Q: What does DFT (PBEsol) give for B_i migration in monoclinic HfO2 [P21/c, monoclinic] (path: the lowest for long-range travel along one line, charge +3) (remark: a rival form or path lies close; not checked against measurements)?
A: The ΔVm (> 0 if the migration barrier rises under compression) is -5.6 Å3, the strain derivative of the migration barrier for biaxial strain in the (001) plane (tensile positive) is -83 meV/% and the strain coefficient of the migration energy under uniaxial tension along [100] is 34 meV/%.